Simulation summary

formula & system & theory & remark & result \\
\hline
amorphous InZnO_x (In/Zn = 5/1) & O atom (bonded to 4 In; 3.07 Å from the defect) at an O vacancy (charge +2; the missing O was bonded to 3 In; nearest metals In at 2.1 Å, In at 2.1 Å, In at 2.7 Å, Zn at 3.0 Å and In at 3.8 Å) & r2SCAN & such values missed their lab check; a learned potential made the glass & quadrupole coupling C_Q of ¹⁷O -2.50 MHz; field-gradient asymmetry η 0.83 \\
amorphous oxide with a metal composition of In:Ga:Zn = 1:2:1 & O atom (bonded to 2 In, 1 Ga and 1 Zn at 2.00 to 2.19 Å), pristine, quenched model 8 & HSE06 on r²SCAN geometries & such values missed their lab check; a learned potential made the glass & quadrupole coupling C_Q of ¹⁷O 1.89 MHz \\
amorphous In-Ga oxide (In:Ga = 1:5) & O atom (bonded to 3 In and 1 Ga; 3.07 Å from the defect) at interstitial H (charge -1; as H on metal; nearest metals Ga at 1.5 Å, Ga at 2.7 Å, Ga at 2.9 Å, In at 3.2 Å and Ga at 3.3 Å) & LAK on r²SCAN geometries & such values missed their lab check; a learned potential made the glass; usually not the lowest form at this charge; includes a lasting rearrangement of the glass; the sign means little, as η is near 1 & quadrupole coupling C_Q of ¹⁷O 1.34 MHz \\
amorphous InZnO_x (In/Zn = 1/2) & O atom (bonded to 2 In and 2 Zn; 2.42 Å from the defect) at interstitial H (charge -1; as H on metal; nearest metals Zn at 1.7 Å, Zn at 1.8 Å, In at 2.9 Å, Zn at 3.0 Å and Zn at 3.2 Å) & r2SCAN & such values missed their lab check; a learned potential made the glass; usually not the lowest form at this charge & quadrupole coupling C_Q of ¹⁷O 1.44 MHz; field-gradient asymmetry η 0.37 \\
amorphous oxide with a metal composition of In:Ga:Zn = 4:1:1 & O atom (bonded to 2 In, 1 Ga and 1 Zn; 3.25 Å from the defect) at interstitial H (charge +1; as a hydroxyl; nearest metals In at 2.7 Å, Zn at 2.7 Å, Zn at 2.8 Å, In at 2.8 Å and In at 2.9 Å) & HSE06 on r²SCAN geometries & such values missed their lab check; a learned potential made the glass & quadrupole coupling C_Q of ¹⁷O 3.06 MHz \\
amorphous GaZnO_x (Ga/Zn = 5/1) & O atom (bonded to 1 Ga and 2 Zn; 3.11 Å from the defect) at interstitial H (charge -1; as a hydroxyl; nearest metals Ga at 2.3 Å, Ga at 2.4 Å, Ga at 2.6 Å, Ga at 2.7 Å and Zn at 3.1 Å) & HSE06 on r²SCAN geometries & such values missed their lab check; a learned potential made the glass; metals trap two of the electrons & quadrupole coupling C_Q of ¹⁷O 5.19 MHz \\
amorphous InZnO_x (In/Zn = 1/1) & O atom (bonded to 4 In; 2.95 Å from the defect) at interstitial H (charge -1; as H on metal; nearest metals In at 1.9 Å, Zn at 2.0 Å, In at 2.2 Å, In at 3.0 Å and In at 3.4 Å) & HSE06 on r²SCAN geometries & such values missed their lab check; a learned potential made the glass; usually not the lowest form at this charge; includes a lasting rearrangement of the glass & quadrupole coupling C_Q of ¹⁷O 1.97 MHz \\
amorphous oxide with a metal composition of In:Ga:Zn = 3:1:1 & O atom (bonded to 1 In and 2 Zn; 2.89 Å from the defect) at interstitial H (charge -1; as H on metal; nearest metals In at 1.8 Å, In at 2.0 Å, Ga at 3.2 Å, Zn at 3.3 Å and Ga at 3.5 Å) & r2SCAN & such values missed their lab check; a learned potential made the glass; usually not the lowest form at this charge & quadrupole coupling C_Q of ¹⁷O 4.91 MHz; field-gradient asymmetry η 0.49 \\
amorphous In-Ga oxide (In:Ga = 2:1) & O atom (bonded to 2 In and 1 Ga; 3.18 Å from the defect) at interstitial H (charge +1; as a hydroxyl; nearest metals Ga at 2.3 Å, In at 2.4 Å, Ga at 2.6 Å, In at 3.0 Å and In at 3.4 Å) & HSE06 on r²SCAN geometries & such values missed their lab check; a learned potential made the glass & quadrupole coupling C_Q of ¹⁷O 4.26 MHz \\
amorphous oxide with a metal composition of In:Ga:Zn = 1:1:4 & O atom (neighbours Zn at 1.88 Å (which has 3 O), Zn at 1.99 Å (4 O), In at 2.22 Å (5 O), In at 2.39 Å (6 O); 2.98 Å from the defect) at an O vacancy (charge +2; the missing O was bonded to 1 Ga and 2 Zn; nearest metals Zn at 2.1 Å, Zn at 2.3 Å, Ga at 2.9 Å, Zn at 3.1 Å and Zn at 3.2 Å) & HSE06 on r²SCAN geometries & such values missed their lab check; a learned potential made the glass & quadrupole coupling C_Q of ¹⁷O 1.69 MHz; field-gradient asymmetry η 0.73 \\
amorphous In2O3 & O atom (bonded to 4 In; 2.96 Å from the defect) at interstitial H (charge -1; as H on metal; nearest metals In at 1.9 Å, In at 2.0 Å, In at 2.8 Å, In at 3.0 Å and In at 3.3 Å) & r2SCAN & such values missed their lab check; a learned potential made the glass; usually not the lowest form at this charge & quadrupole coupling C_Q of ¹⁷O 2.86 MHz; field-gradient asymmetry η 0.33 \\
amorphous oxide with a metal composition of In:Ga:Zn = 2:1:2 & O atom (neighbours Zn at 1.92 Å (which has 4 O), Zn at 2.00 Å (4 O), In at 2.09 Å (5 O), Zn at 2.50 Å (4 O); 3.13 Å from the defect) at interstitial H (charge -1; as H on metal; nearest metals Zn at 1.6 Å, Ga at 2.9 Å, In at 3.0 Å, Zn at 3.0 Å and In at 3.5 Å) & LAK on r²SCAN geometries & such values missed their lab check; a learned potential made the glass; usually not the lowest form at this charge; the sign means little, as η is near 1 & quadrupole coupling C_Q of ¹⁷O -3.28 MHz; field-gradient asymmetry η 0.89 \\
amorphous In-Ga-Zn oxide (In:Ga:Zn = 3:2:1) & O atom (bonded to 1 In, 1 Ga and 2 Zn; 3.70 Å from the defect) at interstitial H (charge -1; as a hydroxyl; nearest metals Ga at 2.5 Å, In at 2.6 Å, Zn at 2.6 Å, Zn at 3.0 Å and In at 3.1 Å) & LAK on r²SCAN geometries & such values missed their lab check; a learned potential made the glass; it may ionize in a larger cell; metals trap two of the electrons, and in HSE06 such forms are almost never as stable as charge +1; includes a lasting rearrangement of the glass & quadrupole coupling C_Q of ¹⁷O 2.35 MHz \\
amorphous In-Ga oxide (In:Ga = 1:2) & O atom (bonded to 1 In and 2 Ga; 2.79 Å from the defect) at interstitial H (charge -1; as H on metal; nearest metals Ga at 1.7 Å, In at 1.9 Å, Ga at 3.1 Å, Ga at 3.2 Å and In at 3.2 Å) & r2SCAN & such values missed their lab check; a learned potential made the glass; usually not the lowest form at this charge; includes a lasting rearrangement of the glass & quadrupole coupling C_Q of ¹⁷O 5.66 MHz; field-gradient asymmetry η 0.15 \\
amorphous In-Ga-Zn oxide (In:Ga:Zn = 1:4:1) & O atom (bonded to 2 Ga and 1 Zn; to 1 In, 2 Ga and 1 Zn without the defect; 2.42 Å from the defect) at interstitial H (charge +1; as a hydroxyl; nearest metals Zn at 2.5 Å, Ga at 2.6 Å, In at 2.6 Å, Ga at 2.8 Å and Ga at 2.8 Å) & HSE06 on r²SCAN geometries & such values missed their lab check; a learned potential made the glass; includes a lasting rearrangement of the glass & quadrupole coupling C_Q of ¹⁷O 3.26 MHz \\
amorphous InZnO_x (In/Zn = 2/1) & O atom (bonded to 3 In; to 2 In and 2 Zn without the defect; 3.66 Å from the defect) at interstitial H (charge -1; as a hydroxyl; nearest metals Zn at 2.4 Å, Zn at 2.5 Å, In at 2.7 Å, In at 2.8 Å and In at 3.0 Å) & HSE06 on r²SCAN geometries & such values missed their lab check; a learned potential made the glass; metals trap two of the electrons, and in HSE06 such forms are almost never as stable as charge +1; includes a lasting rearrangement of the glass & quadrupole coupling C_Q of ¹⁷O 4.17 MHz \\